Within DFT (PBEsol), NiAs-type CrS (same cell size and shape as NbS) is found to have a density of states within about 0.2 eV of the Fermi energy of 0.856 states/eV per atom, a mean magnitude of the group velocity on the Fermi surface of 3.225 10⁵ m/s, a spin polarization P close to the Fermi level of -14.61 % and a maximum site-projected spin moment of 2.869 Bohr magnetons. As measured, unstrained CrS (monoclinic, C2/c) has an ordered moment of 3.4 μB (for Cr, neutron diffraction).

Ti6BAs2 (space group P-62m) was studied in DFT (PBEsol), where its density of states within about 0.2 eV of the Fermi energy equals 0.390 states/eV per atom, its VRH shear modulus G equals 106.7 GPa, its E_VRH equals 262.1 GPa, its elastic stiffness c11 equals 310.1 GPa, its elastic stiffness c12 equals 98.44 GPa and its elastic stiffness c13 equals 95.09 GPa.

Ta3HfW2 (space group P4/mmm) was studied in optB86b-vdW, where its density of states within about 0.2 eV of the Fermi energy equals 1.029 states/eV per atom.

Within DFT (PBEsol), ordered In1.5Al0.5Te3 (space group R3) is found to have a density of states within about 0.2 eV of the Fermi energy of 0.115 states/eV per atom.

Al2CuNi2 (space group P3m1) was studied in optB88-vdW, where its density of states within about 0.2 eV of the Fermi energy equals 0.556 states/eV per atom.

Within DFT-LDA, NiIrSr (space group Imma) is found to have a density of states within about 0.2 eV of the Fermi energy of 0.746 states/eV per atom.

Within DFT-LDA, VSi2 (space group Fddd) (-1.5% biaxial strain in the (100) plane, other dimensions held) is found to have a density of states within about 0.2 eV of the Fermi energy of 0.491 states/eV per atom.

IrRuW2 (space group I4/mmm) was studied in DFT-LDA, where its density of states within about 0.2 eV of the Fermi energy equals 0.749 states/eV per atom and its mean magnitude of the group velocity on the Fermi surface equals 6.157 10⁵ m/s.